## SrSn₅Te₇ (Cmcm)
r2SCAN+rVV10 results
electrons per atom (filled shells, Sn 5s): 1.8
band centre from the Fermi level (filled shells, Sn 5s): -6.33 eV
electrons per atom (filled shells, Sn 5p): 2.0
electrons per atom (filled shells, Te 5s): 1.8
band centre from the Fermi level (filled shells, Te 5s): -11.17 eV
electrons per atom (filled shells, Te 5p): 4.4

## La2FeCo3 (Cmcm)
DFT (r2SCAN) results
electrons per atom (filled shells, La 5d): 2.7
band centre from the Fermi level (filled shells, La 5d): -2.11 eV
electrons per atom (filled shells, La 4f): 0.2
band centre from the Fermi level (filled shells, La 4f): -1.40 eV
electrons per atom (filled shells, Co 3d): 7.8
band centre from the Fermi level (filled shells, Co 3d): -2.05 eV

## Tl2TeSe4 (C2/m)
r2SCAN+rVV10 results
electrons per atom (filled shells, Tl 6s): 1.9
band centre from the valence band top (filled shells, Tl 6s): -4.76 eV
electrons per atom (filled shells, Tl 6p): 1.0
electrons per atom (filled shells, Te 5s): 1.9
band centre from the valence band top (filled shells, Te 5s): -10.93 eV
electrons per atom (filled shells, Te 5p): 3.7

## Ag₂PbThBr₈ (P1̄)
r2SCAN+rVV10 results
electrons per atom (filled shells, Th 5f): 0.6
band centre from the valence band top (filled shells, Th 5f): -1.93 eV
electrons per atom (filled shells, Br 4p): 5.3
band centre from the valence band top (filled shells, Br 4p): -2.40 eV

## Na2PaPuS4 (P2/m)
DFT (r2SCAN) results
electrons per atom (filled shells, S 3p): 4.7
band centre from the Fermi level (filled shells, S 3p): -4.00 eV

## La₂Pd₄AgAs₃ (P4̄m2)
DFT (r2SCAN) results
electrons per atom (filled shells, Ag 4d): 9.8
band centre from the Fermi level (filled shells, Ag 4d): -5.00 eV
electrons per atom (filled shells, As 4s): 1.6
band centre from the Fermi level (filled shells, As 4s): -11.59 eV
electrons per atom (filled shells, As 4p): 3.7
band centre from the Fermi level (filled shells, As 4p): -3.66 eV

## V₆NiRu (Pm3̄)
DFT (r2SCAN) results
electrons per atom (filled shells, V 3d): 4.0
band centre from the Fermi level (filled shells, V 3d): -1.76 eV
electrons per atom (filled shells, Ni 3d): 8.7
band centre from the Fermi level (filled shells, Ni 3d): -2.65 eV
electrons per atom (filled shells, Ru 4d): 7.3
band centre from the Fermi level (filled shells, Ru 4d): -3.18 eV

## SrGa2 (P6/mmm)
DFT (r2SCAN) results
electrons per atom (filled shells, Ga 4s): 1.1
band centre from the Fermi level (filled shells, Ga 4s): -6.45 eV
electrons per atom (filled shells, Ga 4p): 2.6
band centre from the Fermi level (filled shells, Ga 4p): -2.11 eV

## Na₂TiGeO₅ (P4/nmm)
DFT (r2SCAN) results
electrons per atom (filled shells, Ti 3d): 2.0
band centre from the valence band top (filled shells, Ti 3d): -2.73 eV
electrons per atom (filled shells, Ge 4s): 0.5
band centre from the valence band top (filled shells, Ge 4s): -6.84 eV
electrons per atom (filled shells, Ge 4p): 1.0
band centre from the valence band top (filled shells, Ge 4p): -4.00 eV

## NbVCSe₂ (P3m1)
r2SCAN+rVV10 results
electrons per atom (filled shells, Nb 4d): 4.1
electrons per atom (filled shells, V 3d): 3.8
band centre from the Fermi level (filled shells, V 3d): -2.87 eV
electrons per atom (filled shells, C 2p): 3.3
band centre from the Fermi level (filled shells, C 2p): -4.43 eV
electrons per atom (filled shells, Se 4p): 4.3

## TlPbO₂Br (P2₁/m)
r2SCAN+rVV10 results
electrons per atom (filled shells, Pb 6p): 1.1
band centre from the valence band top (filled shells, Pb 6p): -2.46 eV
electrons per atom (filled shells, Br 4p): 5.3
band centre from the valence band top (filled shells, Br 4p): -2.14 eV
electrons per atom (filled shells, O 2p): 4.9
band centre from the valence band top (filled shells, O 2p): -2.43 eV

## Pu7AsCl12 (R-3)
r2SCAN+U results
electrons per atom (filled shells, Pu 6d): 1.2
band centre from the Fermi level (filled shells, Pu 6d): -5.21 eV
electrons per atom (filled shells, Pu 5f): 5.8
band centre from the Fermi level (filled shells, Pu 5f): -0.93 eV
electrons per atom (filled shells, As 4s): 1.3
band centre from the Fermi level (filled shells, As 4s): -10.97 eV

## ScCuIn (Pmma)
DFT (r2SCAN) results
electrons per atom (filled shells, In 5p): 2.6
band centre from the Fermi level (filled shells, In 5p): -2.87 eV

## Cs2SnI4 (I4/mmm)
r2SCAN+rVV10 results
electrons per atom (filled shells, Cs 5p): 6.0
band centre from the valence band top (filled shells, Cs 5p): -9.03 eV
electrons per atom (filled shells, Sn 5s): 1.9
band centre from the valence band top (filled shells, Sn 5s): -6.19 eV
electrons per atom (filled shells, Sn 5p): 1.8
electrons per atom (filled shells, I 5p): 5.5

## CsCaMn₂Br₈ (P3̄)
r2SCAN+U+rVV10 results
electrons per atom (filled shells, Cs 5p): 6.0
band centre from the Fermi level (filled shells, Cs 5p): -6.78 eV
electrons per atom (filled shells, Mn 3d): 5.2
band centre from the Fermi level (filled shells, Mn 3d): -3.08 eV
electrons per atom (filled shells, Br 4p): 5.6
band centre from the Fermi level (filled shells, Br 4p): -1.59 eV

## RhAsO₄ (Cmmm)
DFT (r2SCAN) results
electrons per atom (filled shells, Rh 4d): 7.2
band centre from the Fermi level (filled shells, Rh 4d): -2.99 eV
electrons per atom (filled shells, As 4s): 0.8
band centre from the Fermi level (filled shells, As 4s): -11.75 eV
electrons per atom (filled shells, As 4p): 1.2
band centre from the Fermi level (filled shells, As 4p): -7.87 eV

## La₃Bi₇ (Cmmm)
r2SCAN+rVV10 results
electrons per atom (filled shells, La 5d): 2.1
electrons per atom (filled shells, La 4f): 0.2
band centre from the Fermi level (filled shells, La 4f): -1.21 eV
electrons per atom (filled shells, Bi 6s): 1.8
band centre from the Fermi level (filled shells, Bi 6s): -10.93 eV
electrons per atom (filled shells, Bi 6p): 3.2

## PbPtPuO6 (P-31c)
DFT (r2SCAN) results
electrons per atom (filled shells, Pb 6s): 1.8
band centre from the valence band top (filled shells, Pb 6s): -6.01 eV
electrons per atom (filled shells, Pb 6p): 0.8
band centre from the valence band top (filled shells, Pb 6p): -4.24 eV
electrons per atom (filled shells, Pt 5d): 7.6
band centre from the valence band top (filled shells, Pt 5d): -4.57 eV

## Cs2In2As2O7 (Imm2)
DFT (r2SCAN) results
electrons per atom (filled shells, Cs 5p): 5.9
band centre from the valence band top (filled shells, Cs 5p): -7.06 eV
electrons per atom (filled shells, In 5s): 0.6
band centre from the valence band top (filled shells, In 5s): -5.04 eV
electrons per atom (filled shells, In 5p): 0.8
band centre from the valence band top (filled shells, In 5p): -3.18 eV

## C₂₈H₃₂Cl₂MnN₈O₂ (P1̄)
r2SCAN+rVV10 results
electrons per atom (filled shells, N 2p): 3.3
band centre from the valence band top (filled shells, N 2p): -6.23 eV
electrons per atom (filled shells, H 1s): 0.6
band centre from the valence band top (filled shells, H 1s): -7.58 eV
electrons per atom (filled shells, Mn 3d): 5.2
band centre from the valence band top (filled shells, Mn 3d): -1.97 eV

## Ta4FeAs (P4/mcc)
DFT (r2SCAN) results
electrons per atom (filled shells, As 4p): 3.6
band centre from the Fermi level (filled shells, As 4p): -5.33 eV

## Ti₃Ge (Cmcm)
DFT (r2SCAN) results
electrons per atom (filled shells, Ti 3d): 3.0
band centre from the Fermi level (filled shells, Ti 3d): -1.38 eV
electrons per atom (filled shells, Ge 4s): 1.4
band centre from the Fermi level (filled shells, Ge 4s): -9.35 eV
electrons per atom (filled shells, Ge 4p): 3.3
band centre from the Fermi level (filled shells, Ge 4p): -3.32 eV

## Ti5WGa4 (P4/mmm)
DFT (r2SCAN) results
electrons per atom (filled shells, Ti 3d): 2.9
band centre from the Fermi level (filled shells, Ti 3d): -1.67 eV
electrons per atom (filled shells, W 5d): 5.1
band centre from the Fermi level (filled shells, W 5d): -1.82 eV
electrons per atom (filled shells, Ga 4s): 1.1
band centre from the Fermi level (filled shells, Ga 4s): -7.11 eV

## glaserite-type Tl₂MoO₄ (P3̄m1)
DFT (r2SCAN) results
electrons per atom (filled shells, Tl 6s): 1.8
band centre from the valence band top (filled shells, Tl 6s): -2.78 eV
electrons per atom (filled shells, Tl 6p): 0.5
band centre from the valence band top (filled shells, Tl 6p): -3.03 eV
electrons per atom (filled shells, Mo 4d): 3.5
band centre from the valence band top (filled shells, Mo 4d): -4.02 eV